Simulation summary

Cu (001)/In2O3 (0001) (corundum structure) by r2SCAN+rVV10 with HSE06 band edges => electron barrier -0.48 eV
ML SnS contacted by Rh (100) by r2SCAN+rVV10 with HSE06 band edges (remark: the sheet didn't stay whole; this method failed a lab check: a barrier's change between two contacts, against spectra) => electron barrier 0.576 eV, hole barrier 1.562 eV
interface between MoN and O-terminated diamond (100) by r2SCAN with HSE06 band edges (remark: this method failed its lab check) => electron barrier 3.20 eV, hole barrier 2.09 eV
Bi4Se3 (0001) deposited on t-HfO2 (101) by r2SCAN+rVV10 with HSE06 band edges (remark: this method failed a lab check: a barrier's change between two metals on one substrate) => electron barrier 2.21 eV, hole barrier 4.09 eV
interface between RhBi and 3C-SiC (100) by r2SCAN with HSE06 band edges (remark: this method failed its lab check) => electron barrier 0.39 eV, hole barrier 1.83 eV
HfRu (110) deposited on B6As (10-11) by r2SCAN+rVV10 with HSE06 band edges (remark: this method failed a lab check: a barrier's change between two metals on one substrate) => electron barrier 1.30 eV, hole barrier 2.09 eV
interface between WC and O-terminated diamond (110) by r2SCAN with HSE06 band edges (remark: this method failed its lab check) => electron barrier 3.02 eV, hole barrier 2.27 eV
amorphous AlYO3–GaN interface by r2SCAN with hybrid band edges (remark: a learned potential made the glass; this method failed a lab check: barrier for electrons) => electron barrier 1.884 eV
NbPd3 (101) deposited on GeAsSe (001) by r2SCAN+rVV10 with HSE06 band edges (remark: this method failed a lab check: a barrier's change between two metals on one substrate) => electron barrier 1.10 eV, hole barrier 1.17 eV
Nb3Sn on c-BN(001) by r2SCAN with HSE06 band edges (remark: this method failed its lab check) => electron barrier 3.52 eV, hole barrier 2.27 eV
Cr(110) on HfO2(210) (polar orthorhombic hafnia structure) by r2SCAN+rVV10 with HSE06 band edges => electron barrier 2.33 eV
interface between NbIr3 and GaN (10-10) by r2SCAN with HSE06 band edges (remark: this method failed its lab check) => electron barrier 0.85 eV, hole barrier 2.30 eV
YbIn (110) deposited on cubic C (110) by r2SCAN+rVV10 with HSE06 band edges (remark: this method failed a lab check: a barrier's change between two metals on one substrate) => electron barrier 4.19 eV, hole barrier 1.12 eV
interface between Y5Si3 and Si (100), with interfacial Er by r2SCAN with HSE06 band edges (remark: this method failed its lab check; 4f levels left out) => electron barrier 0.17 eV, hole barrier 0.95 eV
Nb (110) deposited on Sb2S3 (100) by r2SCAN+rVV10 with HSE06 band edges (remark: this method failed a lab check: a barrier's change between two metals on one substrate) => electron barrier 0.95 eV, hole barrier 0.83 eV
interface between Mo5Si3 and 3C-SiC (110) by r2SCAN with HSE06 band edges (remark: this method failed its lab check) => electron barrier 0.66 eV, hole barrier 1.56 eV
Pm-3m Ni3Ge(111) on Fm-3m CaF2(111) by r2SCAN+rVV10 with HSE06 band edges (remark: this method failed a lab check: a barrier's change between two metals on one substrate) => electron barrier 3.87 eV, hole barrier 5.62 eV
interface between NiSb and In2AsP (110) by r2SCAN with HSE06 band edges (remark: this method failed a lab check: a barrier's change between two contacts on one III–V crystal; this method failed a lab check: a barrier's change between two nitrides or other such compounds on Si or Ge) => electron barrier -0.05 eV, hole barrier 0.80 eV
interface between ZrOs2 and AlGaSb2 (001) by r2SCAN with HSE06 band edges (remark: this method failed its lab check) => electron barrier 0.46 eV, hole barrier 0.39 eV
Ti3AlN (111) deposited on Ba5Ta4O15 (0001) by r2SCAN+rVV10 with HSE06 band edges (remark: this method failed a lab check: a barrier's change between two metals on one substrate) => electron barrier 0.40 eV, hole barrier 3.95 eV
ZrN on CdZnTe2(001) by r2SCAN with HSE06 band edges (remark: this method failed a lab check: a barrier's change between two contacts on one III–V crystal; this method failed a lab check: a barrier's change between two nitrides or other such compounds on Si or Ge) => electron barrier 1.04 eV, hole barrier 0.44 eV
Er3Si5 on Si(001), with segregated La by r2SCAN with HSE06 band edges (remark: this method failed its lab check; 4f levels left out) => electron barrier 0.12 eV, hole barrier 0.99 eV
ScNi2 on SiGe(110) by r2SCAN with HSE06 band edges (remark: this method failed its lab check) => electron barrier 0.52 eV, hole barrier 0.52 eV
Yb on 4H-SiC(0001) by r2SCAN with HSE06 band edges (remark: this method failed its lab check) => electron barrier 1.14 eV, hole barrier 1.99 eV
TaB2 (0001) deposited on Sr3P2O8 (0001) by r2SCAN+rVV10 with HSE06 band edges (remark: this method failed a lab check: a barrier's change between two metals on one substrate) => electron barrier 6.63 eV, hole barrier 0.90 eV
Ti2O3 (0001) deposited on KNdTe2 (10-14) by r2SCAN+rVV10 with HSE06 band edges (remark: this method failed a lab check: a barrier's change between two metals on one substrate; 4f levels left out) => electron barrier 0.15 eV, hole barrier 1.44 eV
Er on CdTe(001) by r2SCAN with HSE06 band edges (remark: this method failed a lab check: a barrier's change between two contacts on one III–V crystal; this method failed a lab check: a barrier's change between two nitrides or other such compounds on Si or Ge; 4f levels left out) => electron barrier -0.27 eV, hole barrier 1.52 eV
NiAl (110) deposited on GeS (100) by r2SCAN+rVV10 with HSE06 band edges (remark: this method failed a lab check: a barrier's change between two metals on one substrate) => electron barrier 1.00 eV, hole barrier 0.69 eV
Sb (0001)/ZrO2 (111) (baddeleyite structure) by r2SCAN+rVV10 with HSE06 band edges => electron barrier 1.67 eV
interface between W5Si3 and Si (111) by r2SCAN with HSE06 band edges (remark: this method failed its lab check) => electron barrier 0.45 eV, hole barrier 0.67 eV
Ag (110) deposited on AlInP2 (100) [zincblende (110)] by r2SCAN+rVV10 with HSE06 band edges (remark: this method failed a lab check: a barrier's change between two metals on one substrate) => electron barrier 1.26 eV, hole barrier 0.93 eV
Pt(111) on La2SiO5(100) (X1 oxyorthosilicate structure) by r2SCAN+rVV10 with HSE06 band edges => electron barrier 3.55 eV